Calculated properties

Al1 F6 Ga1 Zn1 in P312, No. 149; r2SCAN; electron DOS mass mde: 0.62 m_0; Nc at 300 K: 1.2e+19 per cm³; energy offset of the second conduction band from the first: 1.58 eV; mh*: 1.7 m_0; m*_DOS,h: 2.6 m_0; VB effective density of states at 300 K: 1e+20 per cm³
Ag1 Se1 Te1 Y1 in Cmm2, No. 35; r2SCAN+rVV10; electron DOS mass mde: 0.64 m_0; Nc at 300 K: 1.3e+19 per cm³; energy offset of the second conduction band from the first: 0.55 eV; mh*: 0.49 m_0; m*_DOS,h: 0.50 m_0; VB effective density of states at 300 K: 8.8e+18 per cm³
Cl9 Cs3 Lu2 in R3̄c, No. 167; r2SCAN+rVV10; electron DOS mass mde: 3.3 m_0; Nc at 300 K: 1.5e+20 per cm³; energy offset of the second conduction band from the first: 0.07 eV; mh*: 4.5 m_0; m*_DOS,h: 3.5 m_0; VB effective density of states at 300 K: 1.6e+20 per cm³
B3 Na3 O9 Pm2 in Amm2, No. 38; r2SCAN; electron DOS mass mde: 0.55 m_0; Nc at 300 K: 1e+19 per cm³; energy offset of the second conduction band from the first: 1.64 eV; mh*: 3.2 m_0; m*_DOS,h: 4.0 m_0; VB effective density of states at 300 K: 2e+20 per cm³
Co1 Mg1 O12 P4 in C2/c, No. 15; r2SCAN+U; electron DOS mass mde: 27 m_0; Nc at 300 K: 3.5e+21 per cm³; energy offset of the next same-spin conduction band: 1.07 eV; m*_DOS,h: 16 m_0; VB effective density of states at 300 K: 1.7e+21 per cm³; separation of the two highest valence bands in the VBM spin channel: 0.26 eV
As1 Au1 Ge1 in C2, No. 5; r2SCAN; electron DOS mass mde: 0.51 m_0; Nc at 300 K: 9.2e+18 per cm³; energy offset of the second conduction band from the first: 0.51 eV; mh*: 0.21 m_0; m*_DOS,h: 0.66 m_0; VB effective density of states at 300 K: 1.4e+19 per cm³
CuHg2AlSe4 in I-4; r2SCAN+rVV10; electron DOS mass mde: 0.036 m_0; Nc at 300 K: 1.7e+17 per cm³; energy offset of the second conduction band from the first: 1.81 eV; mh*: 0.87 m_0; m*_DOS,h: 1.8 m_0; VB effective density of states at 300 K: 6.3e+19 per cm³
Br8 Co2 Rb1 Sc1 in C2/m, No. 12; r2SCAN+U+rVV10; electron DOS mass mde: 9.1 m_0; Nc at 300 K: 6.9e+20 per cm³; energy offset of the next same-spin conduction band: 0.06 eV; mh*: 5.2 m_0; m*_DOS,h: 5.7 m_0; VB effective density of states at 300 K: 3.4e+20 per cm³
Br8 Co2 Cs1 Sr1 in P1̄, No. 2; r2SCAN+U+rVV10; electron DOS mass mde: 11 m_0; Nc at 300 K: 9.1e+20 per cm³; energy offset of the next same-spin conduction band: 2.54 eV; mh*: 8.1 m_0; m*_DOS,h: 9.2 m_0; VB effective density of states at 300 K: 7e+20 per cm³
Tl₂Co(H₂P₂O₇)₂·2H₂O in P1̄, No. 2; r2SCAN+U; electron DOS mass mde: 13 m_0; Nc at 300 K: 1.2e+21 per cm³; energy offset of the next same-spin conduction band: 0.51 eV; E_CBM(opposite spin) − E_CBM: 0.64 eV; mh*: 45 m_0; m*_DOS,h: 11 m_0
F1 Nb1 O3 Zn1 in C2/m, No. 12; r2SCAN; electron DOS mass mde: 5.9 m_0; Nc at 300 K: 3.6e+20 per cm³; energy offset of the second conduction band from the first: 0.04 eV; mh*: 4.4 m_0; m*_DOS,h: 11 m_0; VB effective density of states at 300 K: 9.2e+20 per cm³
F6 Ge1 Hg1 in R3̄, No. 148; r2SCAN; electron DOS mass mde: 0.57 m_0; Nc at 300 K: 1.1e+19 per cm³; mh*: 5.6 m_0; m*_DOS,h: 14 m_0; VB effective density of states at 300 K: 1.3e+21 per cm³; energy spacing of the two uppermost valence bands: 0.00 eV
F4 Sr1 Zn1 in P2₁/c, No. 14; r2SCAN; electron DOS mass mde: 0.55 m_0; Nc at 300 K: 1e+19 per cm³; energy offset of the second conduction band from the first: 2.34 eV; mh*: 2.8 m_0; m*_DOS,h: 9.8 m_0; VB effective density of states at 300 K: 7.7e+20 per cm³
Ba1 K5 Nb1 P4 in Cc, No. 9; r2SCAN+rVV10; electron DOS mass mde: 4.2 m_0; Nc at 300 K: 2.2e+20 per cm³; energy offset of the second conduction band from the first: 0.13 eV; mh*: 3.9 m_0; m*_DOS,h: 2.7 m_0; VB effective density of states at 300 K: 1.1e+20 per cm³
Ca2PbSi3O9 in P-1; r2SCAN; electron DOS mass mde: 1.5 m_0; Nc at 300 K: 4.4e+19 per cm³; energy offset of the second conduction band from the first: 0.36 eV; mh*: 6.0 m_0; m*_DOS,h: 8.5 m_0; VB effective density of states at 300 K: 6.2e+20 per cm³
Br8 Co2 Cs1 Pd1 in R3̄, No. 148; r2SCAN+U+rVV10; electron DOS mass mde: 4.5 m_0; Nc at 300 K: 2.4e+20 per cm³; energy offset of the next same-spin conduction band: 1.94 eV; E_CBM(opposite spin) − E_CBM: 0.25 eV; mh*: 2.1 m_0; m*_DOS,h: 1.4 m_0